Simulation summary

formula, case, method, remark, result
Hf-for-Nb substitution at a (11-20)-plane 180° domain wall in the R3c phase of LiNbO3, "the Y wall, charge -1, defect at (0.5, 0.5, 0.5) of the non-polar parent's rhombohedral cell, one defect per 82 Å² of wall", LDA on r2SCAN+rVV10 geometries, "not checked against measurements; uncorrected for its images' field, which can attract the wall", "Eb (wall step through the defect, easier direction) 0.127 eV; Eb (wall step through the defect, harder direction) 0.128 eV; ΔE_barrier for the DW to pass the defect, overall, easier direction 0.229 eV; highest overall energy barrier for domain-wall motion past the defect in the harder direction 0.233 eV"
a vacancy of O at the 180° domain wall on (010) in polar orthorhombic (Pca21) Hf0.5Zr0.5O2, "with the tetragonal pattern reversed and the polar layers in register, which is locally Pbca, cations ordered in planes that alternate along c, at +1% biaxial strain across the polar axis, charge 0, defect at (0.25, 0.25, 0.25) of the non-polar parent's cell, 4-fold O site, one defect per 53 Å² of wall, wall moving with oxygen crossing the cation plane", LDA on r2SCAN+rVV10 geometries, not checked against measurements, "Eb (wall step through the defect, easier direction) 0.812 eV; Eb (wall step through the defect, harder direction) 0.817 eV; ΔE_barrier for the DW to pass the defect, overall, easier direction 0.817 eV; highest overall energy barrier for domain-wall motion past the defect in the harder direction 0.821 eV; barrier to domain-wall motion in the defect-free reference, same wall area 0.783 eV"
V_O at the 180° domain wall parallel to (010) in the polar orthorhombic Pca2₁ phase of HfO2, "with the tetragonal pattern kept and the polar layers in register, charge 0, defect at (0.25, 0.75, 0.25) of the non-polar parent's cell, 3-fold O site, one defect per 53 Å² of wall, wall moving with oxygen staying in its cation tetrahedron", r2SCAN+rVV10, not checked against measurements, "Eb (wall step through the defect, easier direction) 0.116 eV; Eb (wall step through the defect, harder direction) 0.116 eV; ΔE_barrier for the DW to pass the defect, overall, easier direction 0.334 eV; highest overall energy barrier for domain-wall motion past the defect in the harder direction 0.334 eV; barrier to domain-wall motion in the defect-free reference, same wall area 0.264 eV"
Ca-for-Li substitution at a (11-20)-plane 180° domain wall in the R3c phase of LiNbO3, "the Y wall, charge +1, defect at (0.25, 0.25, 0.25) of the non-polar parent's rhombohedral cell, one defect per 82 Å² of wall", PBEsol on r2SCAN+rVV10 geometries, "not checked against measurements; uncorrected for its images' field, which can attract the wall", "Eb (wall step through the defect, easier direction) 0.104 eV; Eb (wall step through the defect, harder direction) 0.141 eV; ΔE_barrier for the DW to pass the defect, overall, easier direction 0.199 eV; highest overall energy barrier for domain-wall motion past the defect in the harder direction 0.199 eV"
Si dopant on the Al sublattice at the (21-30)-plane 180° domain wall in wurtzite AlN, "an IDB* with a kink every 2½ cells, whose step moves those kinks, charge +1, one defect per 123 Å² of wall", r2SCAN+rVV10, "not checked against measurements; uncorrected for its images' field, which can attract the wall", "Eb (wall step through the defect, easier direction) 1.705 eV; Eb (wall step through the defect, harder direction) 1.706 eV; ΔE_barrier for the DW to pass the defect, overall, easier direction 1.706 eV; highest overall energy barrier for domain-wall motion past the defect in the harder direction 1.771 eV"
180° domain wall on (010) in ferroelectric orthorhombic Pca2_1 HfO2 with F substituted for O at the wall, "with the tetragonal pattern kept and the polar layers in register, charge +1, defect at (0.25, 0.25, 0.25) of the non-polar parent's cell, 4-fold O site, one defect per 53 Å² of wall, wall moving with oxygen staying in its cation tetrahedron", r2SCAN on r2SCAN+rVV10 geometries, "not checked against measurements; uncorrected for its images' field, which can attract the wall", "Eb (wall step through the defect, easier direction) 0.029 eV; Eb (wall step through the defect, harder direction) 0.434 eV; ΔE_barrier for the DW to pass the defect, overall, easier direction 0.789 eV; highest overall energy barrier for domain-wall motion past the defect in the harder direction 0.790 eV"
H dopant on the N sublattice at the (11-20)-plane 180° domain wall in wurtzite AlN, "the armchair inversion boundary, charge +2, one defect per 107 Å² of wall, wall moving held flat", r2SCAN+rVV10, "not checked against measurements; uncorrected for its images' field, which can attract the wall", "Eb (wall step through the defect, easier direction) 1.727 eV; Eb (wall step through the defect, harder direction) 1.727 eV; ΔE_barrier for the DW to pass the defect, overall, easier direction 2.443 eV; highest overall energy barrier for domain-wall motion past the defect in the harder direction 2.443 eV"
In dopant on the Al sublattice at the (10-10)-plane 180° domain wall in wurtzite AlN, "the zigzag inversion boundary IDB*, charge 0, one defect per 93 Å² of wall, wall moving held flat", r2SCAN+rVV10, not checked against measurements, "Eb (wall step through the defect, easier direction) 3.341 eV; Eb (wall step through the defect, harder direction) 3.420 eV; ΔE_barrier for the DW to pass the defect, overall, easier direction 3.504 eV; highest overall energy barrier for domain-wall motion past the defect in the harder direction 3.511 eV; barrier to domain-wall motion in the defect-free reference, same wall area 3.109 eV"
180° domain wall on (010) in ferroelectric orthorhombic Pca2_1 Hf0.5Zr0.5O2 with Pb substituted for Hf at the wall, "with the tetragonal pattern reversed and the polar layers in register, which is locally Pbca, cations ordered in planes that alternate along c, charge 0, defect at (0, 0, 0) of the non-polar parent's cell, one defect per 53 Å² of wall, wall moving with oxygen crossing the cation plane", HSE06 on r2SCAN+rVV10 geometries, not checked against measurements, "Eb (wall step through the defect, easier direction) 0.911 eV; Eb (wall step through the defect, harder direction) 0.944 eV; ΔE_barrier for the DW to pass the defect, overall, easier direction 0.931 eV; highest overall energy barrier for domain-wall motion past the defect in the harder direction 0.944 eV; barrier to domain-wall motion in the defect-free reference, same wall area 0.849 eV"
a vacancy of Zn at the 180° domain wall on (21-30) in wurtzite ZnO, "an IDB* with a kink every 2½ cells, whose step moves those kinks, charge -2, one defect per 89 Å² of wall", r2SCAN+rVV10, "not checked against measurements; uncorrected for its images' field, which can attract the wall", "Eb (wall step through the defect, easier direction) 0.128 eV; Eb (wall step through the defect, harder direction) 0.130 eV; ΔE_barrier for the DW to pass the defect, overall, easier direction 0.860 eV; highest overall energy barrier for domain-wall motion past the defect in the harder direction 0.992 eV"
polar orthorhombic Pca2₁ HfO2 with Sr on an Hf site paired with a vacant O site at the 180° domain wall on (010), "with the tetragonal pattern reversed and the polar layers in register, which is locally Pbca, charge 0, defect at (0, 0, 0) and (0.25, -0.25, -0.25) of the non-polar parent's cell, 3-fold O site, one defect per 53 Å² of wall, wall moving with oxygen crossing the cation plane", LDA on r2SCAN+rVV10 geometries, "not checked against measurements; the defect partly reverses its neighbours; the defect changes its form as the wall passes; a layer can be half reversed, so the wall's places are only nominal; the defect's form is only metastable; a lower path may be missing; a lower form on the path isn't counted; a well on the path isn't counted", "Eb (wall step through the defect, easier direction) 0.827 eV; Eb (wall step through the defect, harder direction) 1.368 eV"
Na_Ba at the 180° domain wall parallel to (100) in the tetragonal phase of BaTiO3, "with a and b clamped to SrTiO3, charge -1, defect at (0, 0, 0) of the non-polar parent's cell, one defect per 65 Å² of wall, wall moving held flat", PBEsol on r2SCAN+rVV10 geometries, "not checked against measurements; the defect partly reverses its neighbours; uncorrected for its images' field, which can attract the wall", "Eb (wall step through the defect, easier direction) 0.338 eV; Eb (wall step through the defect, harder direction) 0.377 eV; ΔE_barrier for the DW to pass the defect, overall, easier direction 0.379 eV; highest overall energy barrier for domain-wall motion past the defect in the harder direction 0.379 eV"